Compound; Symmetry; System; Functional; Remark; Result
polar orthorhombic HfO2; Pca21; Y_Hf defect, charge 0, spin 1/2, about C1 symmetry, nucleus: Hf with 7 O at 2.09 to 2.21 Å, 2.13 Å from the atom with the most spin; HSE06; "a lower, rearranged state exists; the defect's images may have set the spin's place; the electron may be partly the host's own; the isotropic part lacks core polarization"; "A_iso(¹⁷⁷Hf) -16.4 MHz; ¹⁷⁷Hf anisotropic hyperfine parameter b (A∥ = a + 2b) -0.54 MHz"
Re; P63/mmc; Bi in solid solution; optB86b-vdW on r2SCAN geometries; the same calculation in r2SCAN missed its lab check on differences between solutes; equilibrium activation enthalpy of vacancy-assisted diffusion, with its most stable site as the zero of energy 4.53 eV
B/Rh(110) (single adatom); -; -; PBEsol; -; "shortest distance to an Rh atom at the transition state of the lowest-barrier hop 1.99 Å; Δz from the clean surface's topmost atom, at the saddle point of the hop with the lowest activation energy 0.61 Å; Bader charge at the transition state of the lowest-barrier hop 0.13 e; absolute Hirshfeld spin moment of the adatom at the saddle point of the easiest hop 0.00 μB"
reaction [WO(OH)3(H2O)2] + C2H5NO2 ⇌ [WO(C2H4NO2)(OH)2(H2O)] + 2 H2O in aqueous solution; -; ligand, in any protonation state: glycinate; r2SCAN-D4/SMD//B3LYP-D4 with no outer waters; not checked against measurements, and ωB97M-V/SMD's mean absolute error on binding constants is 9.3 log units; logarithm of the equilibrium constant (log_10 K) at 25 °C 5.0
zinc blende AlN with Be on 25% of the cation sites and Ge on 25% of the cation sites; -; stress-free, one quasi-random Al24Be12Ge12N48 cell; r2SCAN+rVV10; not checked against measurements; a-axis length 4.291 Å
reaction Hf(CH3)2(Cp)* → Hf(CH3)(Cp)* + CH3* on Hf/N-terminated HfN(100); -; -; rev-vdW-DF2; "this method missed its lab check; the saddle has no imaginary mode on a rigid slab"; forward activation barrier from the adsorbed reactant 0.74 eV
adsorbate-free W (110) facet; -; "Cl atom (in Cl4W; bonded to W, and to 2 W of the surface) of reacted WCl6 (split into Cl4W (on W) and 2 × Cl (on W)), adsorbed at an areal density of 0.88/nm²"; PBEsol ΔSCF on r2SCAN+rVV10 geometries; "not checked against measurements; other products may be lower"; BE(Cl 2p3/2) + Φ(adsorbate-free surface) − BE(Cl 2p3/2, Cl bonded to W in WCl6 gas) -1.28 eV
the aqueous cleavage of the Si-N bond of Si(OH)F2-NHSiH3 (a cluster model of silicon nitride) by H3PO4 with H3O⁺; -; 3 further explicit waters, etchant at 1 mol/L, its parts already together, associative path; r2SCAN-D4/SMD//B3LYP-D4; "this method missed its lab check; ωB97M-V's Si-N barriers are far below those from measured etch rates"; "Gibbs free energy of activation ΔG‡ at 25 °C for the greatest climb from the reactants or any previously reached minimum 51.4 kJ/mol; log₁₀(k_TST/s⁻¹) per bond (25 °C, [preassociated etchant] = 1 M) 3.8"
a Si vacancy with added 2 H near the interface of Si3N4 on Si(001); -; 1.2 Å into the Si from interface 1; HSE06; "one site in one model; the defect moves or rebonds away from this site; includes a wider rearrangement of the stack; not checked against measurements"; "energy required to remove 2 H as free atoms, with the charge staying at +2 6.40 eV; energy required to remove 2 H as free atoms, with the charge staying at +1 6.79 eV"
adsorbate-free Ti (0001) facet; -; "C atom (in C6H12NSi2; bonded to 3 H and Si; C-Si 1.87 Å; one of 2 alike) of reacted SiMe3(NHSiMe3) (split into C6H12NSi2 (on Ti) and 7 × H (on Ti)), adsorbed at an areal density of 0.84/nm²"; r2SCAN ΔSCF on r2SCAN+rVV10 geometries; "not checked against measurements; other products may be lower; the hole is probably overscreened in this small cell; a charge-transfer final state, so the main line may lie higher"; "core-level C 1s binding-energy shift (relative to C bonded to 3 H and Si in gaseous SiMe3(NHSiMe3), after adding the adsorbate-free surface's work function) -0.59 eV; final-state (screening) part of the C 1s shift (relative to C bonded to 3 H and Si in gaseous SiMe3(NHSiMe3), after adding the adsorbate-free surface's work function) -1.72 eV"
intermetallic IrAl; Pm-3m; randomly distributed Ti_Al substitutional defects, 12% of Al sites, equivalent to 6.1 per 100 total lattice sites, no thermal vibrations, isotropic average; LDA + Kubo-Greenwood on PBEsol geometries; "over 15% unsure, as the sampled cells differ; spin-orbit coupling, which is left out, would probably raise it; a cell changed shape, which a film might not allow"; "ρ_res 71.3 μΩ·cm; residual electrical resistivity normalized by defect concentration 12 μΩ cm per % of sites"
amorphous In-Ga-Zn-O (In:Ga:Zn = 2:1:1); -; "O atom (bonded to 3 In and 1 Zn; 3.47 Å from the defect) at an O vacancy (charge +2; the missing O was bonded to 2 In and 1 Ga; nearest metals In at 2.0 Å, In at 2.3 Å, Ga at 2.5 Å, In at 3.1 Å and In at 3.4 Å)"; r2SCAN; "not checked against measurements; a learned potential made the glass; includes a lasting rearrangement of the glass; without the cell's charged background, about 0.2 eV higher per unit of positive charge; with the core hole its sign may differ"; "O 1s XPS binding energy shift (initial-state approximation) referenced to the mean of all O sites in the defect-free film 0.43 eV; initial-state O 1s core-level binding energy shift relative to the same atom in the defect-free structure 0.28 eV"
Ga-terminated GaAs(001)/Al2O3 heterostructure; -; "Ga dangling bond (backed by two As and one O) (charge +1; 0.9 Å into the GaAs from the interface; nearest its centre are Ga at 0.0 Å, O at 1.8 Å and As at 2.4 Å) in a stack"; PBEsol on HSE06 geometries; "atoms' shifts narrowly missed their lab check; one small model of the interface"; "change in initial-state Ga 2p binding energy caused by the defect at one atom 4.1 Å from its centre 0.29 eV; change in initial-state O 1s binding energy caused by the defect at one atom 4.1 Å from its centre 0.25 eV; change in initial-state As 3d binding energy caused by the defect at one atom 4.1 Å from its centre 0.26 eV"
gallium zinc oxide (amorphous, 1 Ga per 5 Zn); -; Zn atom (bonded to 4 O at 1.88 to 2.05 Å), pristine, quenched model 6; LAK on r2SCAN geometries; "such values missed their lab check; a learned potential made the glass"; electric quadrupole interaction constant C_Q(⁶⁷Zn) 21.1 MHz
zirconium nitride ZrN; Fm-3m; argon trapped by the nitrogen vacancy, Ar coordinated by 6 Zr and 12 N; PBEsol on rescaled r2SCAN geometries; "not checked against measurements; the small cell strains the interstitial, raising its energy"; "binding energy of interstitial argon to the vacancy excluding ZPE (positive for attraction) 4.70 eV; Ar–vacancy binding energy (relative to interstitial Ar, positive for attraction, with r2SCAN ZPE correction) 4.72 eV"
Sc in place of one Al atom in the top plane of the Al-terminated θ-CuAl2(001) surface; -; -; rev-vdW-DF2; run without spin, though it may be magnetic; "z(Sc) − z(top atoms of clean surface) 0.17 Å; Sc off-centering distance 0.44 Å; nearest-neighbor Sc–Cu distance 2.70 Å; nearest-neighbor Sc–Al distance 2.88 Å; Bader charge on Sc 1.24 e; largest host-lattice atomic displacement u_max 0.77 Å"
amorphous Ga-Zn oxide (Ga:Zn = 2:1); -; "O atom (bonded to 1 Ga and 2 Zn; 3.79 Å from the defect) at an O vacancy (charge +2; the missing O was bonded to 3 Ga; nearest metals Ga at 2.5 Å, Ga at 3.3 Å, Zn at 3.3 Å, Zn at 3.4 Å and Ga at 3.5 Å)"; r2SCAN; "such values missed their lab check; a learned potential made the glass; includes a lasting rearrangement of the glass"; "C_Q(¹⁷O) 5.47 MHz; electric-field-gradient (EFG) asymmetry η 0.30"
reconstructed OH-terminated amorphous SiO2 surface with 2.8 HCl/nm² added; -; recoil ejection of Cl from the surface, kick along the outward normal to the Cl atom, which has no covalent bonds to the surface and lies 0.25 Å below the highest atom, 1.45 nm² cell at 0 K; r2SCAN+rVV10 on r2SCAN geometries; "not checked against measurements; it's an ion on the surface but leaves neutral, so this includes moving an electron; a learned potential made the glass"; single-point removal energy of neutral Cl with no geometry optimization 5.72 eV
amorphous In-Ga-Zn-O (In:Ga:Zn = 1:3:6); -; "O vacancy holding one H (charge 0; as H on metal; the missing O was bonded to 2 Ga and 1 Zn; nearest metals Ga at 1.7 Å, Zn at 2.0 Å, Ga at 2.3 Å, Zn at 3.2 Å and Ga at 3.3 Å)"; LAK on r2SCAN geometries; "not checked against measurements; a learned potential made the glass; this form is never the stable one in HSE06"; "overall ESR hyperfine broadening from In, Ga and H nuclei (standard deviation σ) 26.7 mT; square root of the second central moment of the full EPR spectrum due to In, Ga and H hyperfine interactions without the nucleus contributing most 9.1 mT; normalized participation ratio of the spin density (~150-atom cell) 0.051"
polar orthorhombic (Pca21) ZrO2 with Mg on 6.25% of the cation sites and Mo on 6.25% of the cation sites; -; stress-free, one quasi-random Zr28Mg2Mo2O64 cell, uniform polarization reversal with the polar and spacer layers swapping roles; HSE06 on r2SCAN+rVV10 geometries; "not checked against measurements; the band's highest image may be no saddle; may be too low, as this method's own top may lie elsewhere; another path to the same state is lower"; polarization switching barrier 13.5 meV per formula unit
As2Se3 in non-crystalline form; -; reaction Se-Se + H2 → Se-H + H-Se of one molecule with one Se-Se bond, at one 2.37 Å bond picked as typical, with the attacked Se bonded to 1 Se and 1 As, and the leaving Se to 1 Se and 1 As at an angle of 101° to the bond, at the transition state; r2SCAN+rVV10; "a learned potential made the glass; other bonds change too"; "net Bader charge of the selenium atom under attack -0.39 e; net Bader charge on the departing Se -0.10 e; QTAIM charge of the molecule's attacking H atom 0.07 e; net Bader charge on the transferring H -0.09 e"
GaN (wurtzite), Sr content 12.5% and Sn content 12.5% of cation sites; -; zero pressure, single Ga36Sr6Sn6N48 SQS realization, uniform (no nucleation or domain walls) switching through the layered hexagonal structure; r2SCAN+rVV10; not checked against measurements; "polarization switching barrier 382.5 meV per formula unit; total energy change on polarization reversal with the dopant configuration frozen -6.7 meV per formula unit; Psp (half the switching charge along c) 120.8 μC/cm²"
exchange reaction Ti(C2H5)F3(g) + Zn(C2H5)2(g) → Ti(C2H5)2F2(g) + Zn(C2H5)F(g); -; -; ωB97X-D3(BJ); -; "length of the reacting Ti–F bond in the first reactant 1.76 Å; first-reactant Mayer bond order for the Ti–F bond that undergoes reaction 0.95; q(Ti) (Hirshfeld, reactant 1) 0.71 e; separation between the Zn and C atoms of the second reactant's reacting bond 1.96 Å; Zn-C Mayer BO (reacting bond, reactant 2) 0.97; Hirshfeld partial charge on the Zn atom of the second reactant 0.48 e"
polar Pca2_1 ZrO2(111) slab between the (0001) faces of two ruthenium electrodes shorted together; -; 6 cation planes thick, hcp Ru strained to fit the film, abrupt single-domain model, polarization counted from cubic fluorite, with 1 O removed for each outermost cation at its top interface, polarized away from the top interface; TASK on r2SCAN+rVV10 geometries; the same calculation in HSE06 missed its lab check; "Schottky barrier for electrons ΦBn (P away from the contact) 1.70 eV; electron barrier Φe at the interface with positive bound polarization charge 2.15 eV; hole SBH at the interface on the tail side of the polarization vector 3.38 eV; φBp at the interface where P points from the film into the electrode 2.92 eV"
m-phase HfO2(001) on an amorphous SiO2 layer; -; "Si atom (bonded to 3 O at 1.62 to 1.65 Å and 1 Si at 2.32 Å; 1.3 Å from the defect's centre; 5.2 Å into the amorphous SiO2 from the interface) at an O vacancy (charge 0; 6.2 Å into the amorphous SiO2 from the interface) in a stack"; HSE06; one small model of the interface; IAO partial charge on Si in the ground state 1.41 e
H2O + Si(OH)3(CH2SiF3) → Si(OH)3(CH3) + SiF3(OH) (in water); -; 1 molar in pure water, molecules treated as undissociated, explicit solvent omitted; ωB97M-V/SMD//B3LYP-D4; checked against only a few measurements; "ΔrG(25 °C) -83.7 kJ/mol; electronic reaction energy ΔE -65.0 kJ/mol"
an O vacancy near the interface of amorphous La2O3 on amorphous SiO2; -; 6.1 Å into the amorphous La2O3 from interface 1; TASK; "one site in one model; includes a wider rearrangement of the stack; the same calculation in HSE06 missed its lab check"; "(+1/-1) charge transition level above the a-La2O3 VBM 3.76 eV; (0/-1) charge transition level above the a-La2O3 VBM 3.48 eV"
(111)B-oriented InAs with a clean 2×2 surface; -; reaction In(CH3)3(g) → In(CH3)2* + CH3* (dissociative adsorption) at two atoms of one trimer (bare As and bare As), cell cross-section 1.92 nm² parallel to the surface; RPBE//r2SCAN+rVV10; not checked against measurements; "pre-reaction adsorption energy, negative when bound 0.29 eV; energy change from the separated reactants to the product, at the best site located -0.14 eV"
gaseous PMe2(tBu); -; name: (tert-butyl)dimethylphosphine; ωB97M-V//ωB97X-D3(BJ); -; "P 3p character of the vertically ionized orbital 66 %; C 2p character of the vertically ionized orbital 12 %; P 3s character of the vertically ionized orbital 12 %; H 1s character of the vertically ionized orbital 8 %; RMS radius of the orbital vacated by vertical ionization 1.7 Å"
the gas-phase ligand exchange SiHCl2CH2CH3 + Zn(C2H5)2 → SiHCl(CH2CH3)2 + Zn(C2H5)Cl; -; -; r2SCAN-D4//ωB97X-D3(BJ); not checked against measurements; ΔrH(298 K) -73.2 kJ/mol
pristine β-Si3N4(10-10); -; "C atom (in CH3; bonded to 3 H, and to Si of the surface; one of 2 alike) of reacted AlMe3 (split into CH3Al (on N) and 2 × CH3 (on Si)), adsorbed at an areal density of 0.76/nm²"; HSE06 ΔSCF on r2SCAN+rVV10 geometries; "not checked against measurements; other products may be lower"; ΔBE(C 1s) vs. C bonded to 3 H and Al in AlMe3(g) 0.68 eV
thermally activated ALD of Pt on platinum (111) with a Pt(CH3)2(η⁴-1,5-cod) half-cycle followed by the H2O2 half-cycle; -; doses: 10 Pa for 2 s then 100 Pa for 10 s, with 5 s purges, cod: 1,5-cyclooctadiene; a mean-field microkinetic model on rev-vdW-DF2 (worse than guessing on published processes); "this model missed its lab check; the precursor already loosens a ligand as it lands; the model has no sink for the precursor's carbon, so any that stays limits growth; saturation is unsure, as dense layers rebuild the surface; the precursor may go on decomposing, so the real window may end far lower; the film may be impure"; lower bound of the atomic layer deposition temperature window, scanned over 50–400 °C 225 °C